First-principles data

crystal; space group; functional; remark; result; experiment
ordered Mg0.5Cd0.5S; R3m; DFT-PBEsol; -; calculated lowest direct band-gap energy E_dir 1.832 eV; -
CuAu-ordered InGaSb2; P-4m2; HSEsol; -; calculated band-gap energy 0.00 eV; Ga0.5In0.5Sb (alloy, F-43m): band gap = 0.34 eV
PbTiNAs; P3m1; DFT-PBEsol; doubtful: it includes the strain energy of another functional's geometry; formation energy per atom -0.45 eV/atom; -
WMo2N3; P-3m1; DFT-PBE; -; electronic DOS in a window of about ±0.4 eV centered on the Fermi energy 0.469 states/eV per atom; -